r²SCAN+rVV10 with HSE06 band edges gives TaO2(100) on AlGaN2(100) [wurtzite (11-20)] (remark: this method failed a lab check: a barrier's change between two metals on one substrate) an n-type Schottky barrier height of 1.31 eV and a p-type Schottky barrier height of 3.08 eV.
r²SCAN+rVV10 with HSE06 band edges gives monolayer WSe2 on W(111) (remark: this method failed a lab check: a barrier's change between two contacts, against spectra) an n-type Schottky barrier height of 0.684 eV and a p-type Schottky barrier height of 1.07 eV.
r²SCAN+rVV10 with HSE06 band edges predicts that LuPd(100) on NaCl(100), lattice match 2 (remark: this method failed a lab check: a barrier's change between two metals on one substrate) has an n-type Schottky barrier height of 2.04 eV and a p-type Schottky barrier height of 4.65 eV.
r²SCAN with HSE06 band edges predicts that Mg on Ge(001) has an n-type Schottky barrier height of 0.408 eV and a p-type Schottky barrier height of 0.244 eV.